gas-phase reaction MgCpH → MgCp + H by PBE0-D3(BJ) → Mg-H distance to the leaving ligand in the reactant 1.696 Å, total Wiberg-Mayer bond order to the leaving ligand 0.67, relaxed force constant of the bond that breaks 151 N/m, Bader charge on the leaving ligand in the reactant -0.75 e, electronic dissociation energy to unrelaxed fragments 290 kJ/mol